First-principles data

α-GaN, substitutional lithium on the gallium site paired with substitutional aluminum on the gallium site (LiGa–AlGa), charge 0, spin 1, about C1 symmetry, nucleus: Ga with 4 N at 1.93 to 1.95 Å, 1.95 Å from the atom with the most spin, the higher in isotropic coupling's size of 2 such by HSE06 (remark: the isotropic part lacks core polarization) → ⁶⁹Ga A-tensor eigenvalue of least magnitude -50.8 MHz, intermediate-magnitude principal value of the ⁶⁹Ga hyperfine tensor -52.5 MHz, ⁶⁹Ga principal hyperfine coupling constant (largest in magnitude) -53.4 MHz
zinc-blende GaAs, arsenic vacancy paired with substitutional tin on the gallium site (VAs–SnGa), charge +1, spin 1/2, about Cs symmetry, nucleus: Ga with 3 As at 2.48 to 2.50 Å, with the most spin by HSE06 (remark: this charge is never the stable one; the isotropic part lacks core polarization) → ⁶⁹Ga A-tensor eigenvalue of least magnitude 1953 MHz, intermediate-magnitude principal value of the ⁶⁹Ga hyperfine tensor 1954 MHz, ⁶⁹Ga principal hyperfine coupling constant (largest in magnitude) 2151 MHz
zinc-blende GaP, antisite gallium on the phosphorus sublattice (GaP), charge -1, spin 1/2, about Cs symmetry, nucleus: Ga with 3 P at 2.35 to 2.37 Å and 1 Ga at 2.52 Å, 2.52 Å from the atom with the most spin by HSE06 (remark: the isotropic part lacks core polarization) → ⁶⁹Ga A-tensor eigenvalue of least magnitude 546 MHz, intermediate-magnitude principal value of the ⁶⁹Ga hyperfine tensor 548 MHz, ⁶⁹Ga principal hyperfine coupling constant (largest in magnitude) 784 MHz
β-Ga2O3 (space group C2/m), substitutional titanium on the gallium site paired with substitutional calcium on the gallium site (TiGa–CaGa), charge +1, spin 1/2, on the Ga site with 6 O at a mean 2.00 Å and the Ga site with 6 O at a mean 2.00 Å, about C1 symmetry, nucleus: Ga with 6 O at 1.93 to 2.07 Å, 2.07 Å from the atom with the most spin by HSE06 (remark: the isotropic part lacks core polarization) → ⁶⁹Ga A-tensor eigenvalue of least magnitude -42.9 MHz, intermediate-magnitude principal value of the ⁶⁹Ga hyperfine tensor -43.7 MHz, ⁶⁹Ga principal hyperfine coupling constant (largest in magnitude) -45.0 MHz